compound; space group; experiment; functional; calculated energy band gap [eV]
tetragonal BaSrTe4; I422; -; HSE06; 1.0
orthorhombic RbSn3As3; Cmc21; -; HSE06; 1.4
rhombohedral Ca2PBr; R-3m; -; r²SCAN+rVV10; 1.8
LiBeF3; C2/c; -; r²SCAN0; 12.0
monoclinic Li3TlO2; C2/m; -; r²SCANh; 1.6
monoclinic Tl3AlF6; C2/m; -; PBE0; 5.7
tetragonal Pb5Te4Se; I4/mmm; -; HSE06; 0.9
CdSiP2; I-42d; band gap = 2.2 eV (chalcopyrite, 0 K); HSE06; 2.0